bimolecular gas-phase exchange CuCl + Al(C$_2$H$_5$)$_3$ → Cu(C$_2$H$_5$) + Al(C$_2$H$_5$)$_2$Cl / PBE0-D3(BJ)//ωB97X-D3(BJ) (remark: not checked against measurements) / ΔH$_{TS}$ (298 K, singlet, step 2 of 2, vs. separated reactants) -137.4 kJ mol⁻¹
hydroxylated α-Al2O3(0001), with 15.3 bridging OH per nm², band of the symmetric C-H stretch of CH3 bonded to O (3 modes per cell) at the reacting site after the step O-H* + Hf(OMe)4 → O-Hf(OMe)3* + MeOH, 1.4 nm² cell / rev-vdW-DF2 (remark: not checked against measurements; the product may have lower forms) / per-cell infrared absorption intensity for light polarized normal to the surface 64 km/mol
Cu (fcc) sigma-3 (112)[1-10] symmetric tilt grain boundary containing P, area per solute atom of 0.63 nm² / RPBE (remark: only its sign in r2SCAN was checked against measurements) / ΔW$_{sep}$ per solute atom (Rice-Wang), as-cleaved solute site, negative for embrittlement -0.42 eV
Sn(OH)$_3$–OSi(OH)$_3$ in aqueous solution, starting species, no attack yet on the dash-marked bond / ωB97M-V/SMD//B3LYP-D4 / Wiberg bond index (WBI) for the Sn-O bond to the departing group 0.63 / IAO net charge q(Sn) of the central atom 2.06 e / charge of the departing O atom in the intrinsic atomic orbital basis -1.03 e / highest occupied MO energy -11.236 eV / ε$_{LUMO}$ (orbital may be diffuse) -0.272 eV
a-In-Ga-O (cation ratio In:Ga = 3:1), O atom (bonded to 1 In and 2 Ga; 2.72 Å from the defect) at an O vacancy (charge 0; the missing O was bonded to 2 In and 2 Ga; nearest metals Ga at 1.8 Å, In at 1.9 Å, Ga at 2.2 Å, In at 2.7 Å and Ga at 3.3 Å) / DFT (r2SCAN) (remark: not checked against measurements; a learned potential made the glass; it may ionize in a larger cell; with the core hole its sign may differ) / initial-state oxygen 1s core-electron binding energy minus its mean value in the film without defects 0.07 eV / initial-state O 1s core-level binding energy shift relative to the same atom in the defect-free structure -0.11 eV
Al2O3 on In-terminated InAs(001), model's 14 O atoms bonded to two Al and one In in the amorphous Al2O3 in a stack / PBEsol on HSE06 geometries (remark: atoms' shifts narrowly missed their lab check; one small model of the interface) / mean initial-state O 1s binding energy shift relative to the average in the amorphous Al$_2$O$_3$ interior 0.30 eV / lower end of the range of initial-state O 1s binding energy shifts from the average line inside the amorphous Al$_2$O$_3$ -0.11 eV / maximum initial-state O 1s core-level shift relative to the mean line inside the amorphous Al$_2$O$_3$ 0.88 eV
AlMe3 adsorbed on a free monolayer of MoS2, molecular adsorption, coverage 0.72 nm⁻² / ωB97M-V//r2SCAN+rVV10 (remark: not checked against measurements) / adsorption energy with respect to half a free trimethylaluminum dimer -0.13 eV
superlattice built from repeated rutile TiO$_2$/SiO$_2$ (001) bilayers, 1 and 1 cation planes in turn, stress-free, space group Cmmm, the ideal rutile cell's axes a ≤ b, single domain at 0 K and fixed strain / r2SCAN+rVV10 with PBEsol's Born charges and ε∞ (remark: this method missed its lab check; functionals disagree over twofold along one direction; undoped rutile TiO2 comes out much too soft) / average total (electronic + ionic) dielectric constant 59.3 / zero-frequency relative permittivity along the layer normal 125 / static dielectric constant along a 26.3 / b-axis static k value 26.3 / static dielectric constant along c 125